crystal, system, theory, remark, result
the aqueous cleavage of the Al-As bond of Al(OH)2(H2O)-AsH2 (a cluster model of AlAs) by HBr, "3 further explicit waters, etchant at 1 mol/L, its parts already together, direct path with no adduct", PBE0-D3(BJ)/SMD//B3LYP-D4, this method missed its lab check; includes the metal's uptake of water; the metal may hold too few waters, "ΔG(separated reactants → reactant complex) at 25 °C -22.8 kJ mol⁻¹; free energy of activation for step 1 (hydrogen transfer) relative to the separate reactants at 25 °C 11.3 kJ mol⁻¹; G_rel of the intermediate (bond retained, no new ligand but H₂O on the metal, T = 25 °C, isolated reactants as zero) -61.5 kJ mol⁻¹; second-transition-state Gibbs free energy relative to the reactant asymptote, Al-Br forms and Al-As breaks, 25 °C -27.1 kJ mol⁻¹; Gibbs energy ΔG of the post-reactive complex relative to the reactants at infinite separation (25 °C) -76.9 kJ mol⁻¹"
reaction of HBr with MoO₂(OH)–OMoO₂OH (model compound for MoO₃) that cleaves the Mo–O linkage in aqueous solution, "reactants plus 3 explicit H2O, preformed etchant complex conc. 1 M, incoming group attaches to the metal first", ωB97M-V/SMD//B3LYP-D4, "this method missed its lab check; includes the metal's uptake of water; the metal may hold too few waters; forms with a further bridge, which can be much lower, were left out", "ΔG(separated reactants → reactant complex) at 25 °C -9.4 kJ mol⁻¹; ΔG(INT) relative to isolated reactants (bond unbroken, new metal-bound group other than H₂O, T = 25 °C) -6.7 kJ mol⁻¹; Gibbs energy ΔG of the post-reactive complex relative to the reactants at infinite separation (25 °C) 18.8 kJ mol⁻¹"
the aqueous oxidation of the Ge-H bond of GeH3-H by H2O2 with F⁻, "3 further explicit waters, etchant at 1 mol/L, its parts already together, one-step oxidation", DLPNO-CCSD(T)/CBS//B3LYP-D4 plus ωB97M-V/SMD solvation, this method missed its lab check, "ΔG(separated reactants → reactant complex) at 25 °C 19.5 kJ mol⁻¹; ΔG_TS relative to separated reactants, Ge-O formation, H-O formation, Ge-H scission, O-O scission and H transfer, 25 °C 165.0 kJ mol⁻¹; Gibbs energy ΔG of the post-reactive complex relative to the reactants at infinite separation (25 °C) -345.6 kJ mol⁻¹"
the aqueous cleavage of the Si-O bond of Si(OH)3-OB(OH)2 (a cluster model of borosilicate glass) by OH⁻ with N(CH3)4⁺, "3 further explicit waters, etchant at 1 mol/L, its parts already together, associative path", LC-ωPBE-D3(BJ)/SMD//B3LYP-D4, this method missed its lab check, "ΔG(separated reactants → reactant complex) at 25 °C -28.2 kJ mol⁻¹; ΔG_TS1 vs. isolated reactants (Si–O bond making plus 2 H transfers, T = 25 °C) 29.0 kJ mol⁻¹; ΔG(separated reactants → intermediate adduct) at 25 °C -5.8 kJ mol⁻¹; ΔG of TS2 vs. separated reactants (Si–O cleavage, 25 °C) 13.3 kJ mol⁻¹; Gibbs energy ΔG of the post-reactive complex relative to the reactants at infinite separation (25 °C) -30.8 kJ mol⁻¹"
aqueous etch step in which H2O cleaves the Ge-Ge bond of GeH(OH)₂-GeH₃ (cluster model of Ge) with assistance from H₃PO₄, "with 3 extra water molecules treated explicitly, 1 mol L⁻¹ etchant, direct pathway involving no adduct", PBE0-D3(BJ)/SMD//B3LYP-D4, this method missed its lab check, "ΔG(separated reactants → reactant complex) at 25 °C 6.7 kJ mol⁻¹; free-energy barrier from the infinitely separated reactants to the first TS at 25 °C (Ge–O bond formation, Ge–Ge bond rupture and H transfer) 145.9 kJ mol⁻¹; Gibbs free energy of the intermediate (bond cleaved, new group on the central atom) relative to the separated reactants at 25 °C 136.9 kJ mol⁻¹; ΔG‡ of TS2 (2 H transfers) measured from the separated reactants at 25 °C 134.6 kJ mol⁻¹; Gibbs energy ΔG of the post-reactive complex relative to the reactants at infinite separation (25 °C) 19.8 kJ mol⁻¹"
Si-C cleavage by H₃PO₄(aq) in Si(OH)₂F-CH₂SiH₃ (cluster model for SiC or SiCO), "explicit solvation by 3 further H2O, 1 mol dm⁻³ etchant, by an associative mechanism", r2SCAN-D4/SMD//B3LYP-D4, this method missed its lab check, "ΔG(separated reactants → reactant complex) at 25 °C 18.2 kJ mol⁻¹; Gibbs energy of activation Δ‡G for TS1 measured from the isolated reactants (formation of the Si-O bond, 25 °C) 40.2 kJ mol⁻¹; ΔG(separated reactants → intermediate adduct) at 25 °C 37.1 kJ mol⁻¹; Gibbs free energy change from the separate reactants to transition state 2 (Si–C bond rupture with 2 H transfers) at 25 °C 141.8 kJ mol⁻¹; Gibbs energy ΔG of the post-reactive complex relative to the reactants at infinite separation (25 °C) -60.5 kJ mol⁻¹"
cleavage of the Si–O bond by aqueous HF₂⁻ in the Si(OH)₂F-OSi(OH)₃ cluster model of SiO₂, "1 further explicit water, etchant at 1 mol/L, associative path", ωB97M-V/SMD//B3LYP-D4, "this method missed its lab check; with so few waters the separated reactants lie too high, so the etchant seems too reactive", "ΔG(separated reactants → reactant complex) at 25 °C -9.2 kJ mol⁻¹; Gibbs energy of activation Δ‡G for TS1 measured from the isolated reactants (formation of the Si-F bond, 25 °C) 13.7 kJ mol⁻¹; ΔG(separated reactants → intermediate adduct) at 25 °C -3.2 kJ mol⁻¹; ΔG_TS2 (Si-O breaking + H transfer, T = 25 °C, relative to the free reactants) 29.1 kJ mol⁻¹; Gibbs energy ΔG of the post-reactive complex relative to the reactants at infinite separation (25 °C) -22.1 kJ mol⁻¹"
the aqueous cleavage of the Si-Sb bond of SiH2(OH)-SbH2 (a cluster model of antimony-doped silicon) by F⁻ with NH4⁺, "3 further explicit waters, etchant at 1 mol/L, its parts already together, associative path", PBE0-D3(BJ)/SMD//B3LYP-D4, this method missed its lab check, "ΔG(separated reactants → reactant complex) at 25 °C 15.4 kJ mol⁻¹; relative free energy ΔG of the adduct IM1 at 25 °C (separated reactants taken as zero) 20.9 kJ mol⁻¹; ΔG of the second intermediate vs. separated reactants (bond broken, new group bound to the center, 25 °C) 10.3 kJ mol⁻¹; ΔG‡ for H transfer via TS3 measured from the separated reactants at 25 °C 23.0 kJ mol⁻¹; Gibbs energy ΔG of the post-reactive complex relative to the reactants at infinite separation (25 °C) -35.9 kJ mol⁻¹"
neutral Al–N bond hydrolysis in AlF₂(H₂O)–NHAl(OH)₂(H₂O) (AlN cluster model) in water, hydrolytic cleavage in neat water with 3 additional explicit waters, r2SCAN-D4/SMD//B3LYP-D4, "this method missed its lab check; includes the metal's uptake of water; the metal may hold too few waters; forms with a further bridge, which can be much lower, were left out", ΔG(separated reactants → reactant complex) at 25 °C -28.5 kJ mol⁻¹; free energy change from the separate reactants to the Al-N bond-breaking transition state at 25 °C 28.4 kJ mol⁻¹; Gibbs energy ΔG of the post-reactive complex relative to the reactants at infinite separation (25 °C) -70.0 kJ mol⁻¹
"splitting in aqueous solution, by the F⁻ anion with the NH₄⁺ cation, of the Si–N bond in the Si(NH₂)(OH)₂-N(SiH₃)₂ cluster used to model silicon nitride", "3 more waters included explicitly, 1 mol dm⁻³ etchant with its components already associated, proceeds associatively", ωB97M-V/SMD//B3LYP-D4, this method missed its lab check, "ΔG(separated reactants → reactant complex) at 25 °C 23.7 kJ mol⁻¹; G(TS1) − G(separated reactants) for Si–F bond formation with H transfer at 25 °C 48.9 kJ mol⁻¹; relative free energy ΔG of the adduct IM1 at 25 °C (separated reactants taken as zero) -0.8 kJ mol⁻¹; Gibbs energy change from the separated reactants to transition state 2 (formation of the Si–O bond accompanied by hydrogen transfer) at 25 °C 38.5 kJ mol⁻¹; ΔG(IM2) relative to isolated reactants (adduct, T = 25 °C) 13.5 kJ mol⁻¹; ΔG‡ for H transfer via TS3 measured from the separated reactants at 25 °C 33.4 kJ mol⁻¹"
wet-etch reaction in which aqueous OH⁻ breaks the Si-Si bond of silicon modeled as a Si(SiH₃)(OH)₂-SiH₃ cluster, "explicit solvation by 6 further H2O, 1 mol dm⁻³ etchant, by an associative mechanism", ωB97M-V/C-PCM//B3LYP-D4, this method missed its lab check, "ΔG(separated reactants → reactant complex) at 25 °C -25.7 kJ mol⁻¹; ΔG_TS1 vs. isolated reactants (Si–O bond making plus 2 H transfers, T = 25 °C) 27.2 kJ mol⁻¹; relative free energy ΔG of the adduct IM1 at 25 °C (separated reactants taken as zero) -1.2 kJ mol⁻¹; ΔG(TS2, Si–Si cleavage) vs. separated reactants at 25 °C 7.9 kJ mol⁻¹; ΔG of the second intermediate vs. separated reactants (bond broken, new group bound to the center, 25 °C) -27.5 kJ mol⁻¹; ΔG‡ for H transfer via TS3 measured from the separated reactants at 25 °C -24.0 kJ mol⁻¹"
the aqueous cleavage of the Si-N bond of Si(NHSiH3)2(NH2)-NHSiH3 (a cluster model of silicon nitride) by F⁻ with NH4⁺, "3 further explicit waters, etchant at 1 mol/L, its parts already together, associative path", ωB97M-V/SMD//B3LYP-D4, this method missed its lab check, "ΔG(separated reactants → reactant complex) at 25 °C 28.6 kJ mol⁻¹; Gibbs energy of activation Δ‡G for TS1 measured from the isolated reactants (formation of the Si-F bond, 25 °C) 47.2 kJ mol⁻¹; relative free energy ΔG of the adduct IM1 at 25 °C (separated reactants taken as zero) -12.1 kJ mol⁻¹; ΔG(IM2) relative to isolated reactants (adduct, T = 25 °C) 35.2 kJ mol⁻¹; ΔG‡ for H transfer via TS3 measured from the separated reactants at 25 °C 45.5 kJ mol⁻¹; ΔG(INT3, adduct) vs. separated reactants at 25 °C 19.0 kJ mol⁻¹"
the aqueous cleavage of the Ge-O bond of GeF3-OSi(OH)3 (a cluster model of a silicate of Ge) by HF with H3O⁺, "3 further explicit waters, etchant at 1 mol/L, its parts already together, associative path", ωB97M-V/C-PCM//B3LYP-D4, this method missed its lab check, "ΔG(separated reactants → reactant complex) at 25 °C 31.0 kJ mol⁻¹; relative free energy ΔG of the adduct IM1 at 25 °C (separated reactants taken as zero) -6.1 kJ mol⁻¹; ΔG_TS2 relative to the free reactants (Ge-O bond forming, T = 25 °C) 10.0 kJ mol⁻¹; ΔG(IM2) relative to isolated reactants (adduct, T = 25 °C) -15.6 kJ mol⁻¹; ΔG‡ for H transfer via TS3 measured from the separated reactants at 25 °C -13.5 kJ mol⁻¹; ΔG(INT3, adduct) vs. separated reactants at 25 °C -21.4 kJ mol⁻¹"
"the aqueous oxidation of the Si-H bond of Si(OH)-H on an edge of a ten-atom cage cut from silicon and capped with H, as on a (100) face (a cluster model of silicon) by H2O2 with NH3", "3 further explicit waters, etchant at 1 mol/L, its parts already together, multistep oxidation", LC-ωPBE-D3(BJ)/SMD//B3LYP-D4, this method missed its lab check, "ΔG(separated reactants → reactant complex) at 25 °C 17.0 kJ mol⁻¹; G(TS1) − G(separated reactants) for Si–O bond formation with H transfer at 25 °C 41.7 kJ mol⁻¹; ΔG(separated reactants → intermediate adduct) at 25 °C 32.7 kJ mol⁻¹; second transition-state free energy at 25 °C for oxygen–hydrogen bond formation with hydrogen transfer and cleavage of the Si–H and O–O bonds, referenced to infinitely separated reactants 106.0 kJ mol⁻¹; Gibbs energy ΔG of the post-reactive complex relative to the reactants at infinite separation (25 °C) -421.3 kJ mol⁻¹"
aqueous H₂O₂/NH₃ oxidation of the corner SiF-Si bond on an H-terminated Si10 cage representing Si(111), "microsolvated by 3 additional waters, 1 M etchant with its components preassociated, oxidation via a stepwise route", LC-ωPBE-D3(BJ)/SMD//B3LYP-D4, this method missed its lab check, ΔG(separated reactants → reactant complex) at 25 °C 28.1 kJ mol⁻¹; G(TS1) − G(separated reactants) for Si–O bond formation with H transfer at 25 °C 39.5 kJ mol⁻¹; ΔG(separated reactants → intermediate adduct) at 25 °C 36.0 kJ mol⁻¹; ΔG(25 °C) for separated reactants → TS2 (Si–Si and O–O cleavage with Si–O formation and H transfer) 55.4 kJ mol⁻¹; Gibbs energy ΔG of the post-reactive complex relative to the reactants at infinite separation (25 °C) -480.2 kJ mol⁻¹
the aqueous cleavage of the Si-O bond of Si(OSiH3)2(OH)-OH (a cluster model of SiO2) by water (helped by H3PO4), "3 further explicit waters, etchant at 1 mol/L, associative path", ωB97M-V/C-PCM//B3LYP-D4, this method missed its lab check, "ΔG(separated reactants → reactant complex) at 25 °C 10.9 kJ mol⁻¹; Gibbs energy of activation Δ‡G for TS1 measured from the isolated reactants (formation of the Si-O bond, 25 °C) 75.9 kJ mol⁻¹; ΔG(separated reactants → intermediate adduct) at 25 °C 75.3 kJ mol⁻¹; free energy at 25 °C of the transition state TS2 for Si–O cleavage with 2-fold H transfer relative to the reactants at infinite separation 81.3 kJ mol⁻¹; Gibbs energy ΔG of the post-reactive complex relative to the reactants at infinite separation (25 °C) 34.0 kJ mol⁻¹"